When MgVSbO6 (space group Cm) is calculated with HSE, the ΔHf is -2.1 eV atom⁻¹.
When Ba2RuCdN (space group P4/mmm, #123) is calculated with DFT-LDA (remark: doubtful: it includes the strain energy of another functional's geometry), the ΔHf is -0.4 eV atom⁻¹.
We ran MACE-MPA-0 (machine-learned potential) on CrMnAs2 (space group Pmn2_1, #31) and found that its ΔHf is -0.2 eV atom⁻¹.
We ran PET-OMat-S (machine-learned potential) on Ca4ZnSn2 (space group R-3m, #166) and found that its ΔHf is -0.6 eV atom⁻¹.